| Crystal | Space group | System | Functional | Remark | Mean density of states in a window of roughly ±0.4 eV centred on EF [states/eV per atom] |
|---|---|---|---|---|---|
| Ti3NiAgAl | I4/mmm | - | DFT (r2SCAN) | - | 0.973 |
| Mo5Cr4 | I4/mmm | neutral Cr vacancy, 27-atom cell | DFT (r2SCAN) | doubtful | 0.734 |